Simulation summary

compound & space group & theory & remark & ΔH$_{f}$ [eV/atom] \\
\hline
AlAsSnSe & P3m1, no. 156 & PBEsol+D3(BJ) & doubtful: it relaxed to a cell whose proportions differ from the given one's by over 8% & -0.27 \\
TiNbAl$_{6}$ & Cmmm, no. 65 & r2SCAN-L & - & -0.44 \\
Na$_{2}$TlBiIBr$_{5}$ & P1, no. 1 & PBEsol & - & -1.16 \\
Be$_{2}$Ti & P6/mmm, no. 191 & r2SCAN & - & -0.17 \\